{"compound": "rutile-type RuO2", "system": "-1.5% biaxial strain in the (001) plane", "method": "DFT-PBEsol", "resistivity times mean free path, ρλ (along c) [10⁻¹⁶ Ω m²]": 11.70, "energy relative to the unstrained cell [meV/atom]": 6.118, "mean in-plane stress, positive in tension [GPa]": -6.718}